Calculations on BCl3 [P6_3/m] with r2SCAN+rVV10 yield an E_form of -1.17 eV atom⁻¹.
Calculations on BiMg2GaTe2 [P63/mmc] with rev-vdW-DF2 yield an E_form of -0.37 eV atom⁻¹.
With r2SCAN+U, we obtain for MgCrMoO4 [P4_122] an E_form of -2.43 eV atom⁻¹.
With r²SCAN, we obtain for scheelite-type TlTcO4 an E_form of -1.47 eV atom⁻¹.